At the LDA level, Ni3Si [Pm-3m] (+2% biaxial strain in the (110) plane) shows an average DOS within approximately ±0.2 eV of the Fermi level of 0.542 states/eV per atom, a Fermi-surface average of vF of 1.510 10⁵ m/s, a total energy per atom referenced to zero strain of 11.66 meV/atom and a ⟨σ∥⟩ (tension positive) of 9.057 GPa.